Computed values

[DFT (LDA)] wurtzite-type GaN, stress-free (remark: not checked against measurements): vL along c at constant D = 8.14 km/s
[ωB97X-D3(BJ)] gas-phase ligand exchange Ru(CH3)Cp(CO)2 + AlH3 → RuH(CH3)(CO)2 + AlH2Cp: length of the newly formed Ru–H bond in the first product = 1.54 angstrom, Mayer bond order between the newly bonded Ru and H atoms in the first product = 0.92, charge on Ru in the first product from Hirshfeld population analysis = 0.38 e, Al–C internuclear separation for the new bond in the second-listed product = 2.23 angstrom, BO_Mayer(Al–C) of the new bond in product 2 = 1.88, partial atomic charge of aluminum in the second product (Hirshfeld method) = 0.40 e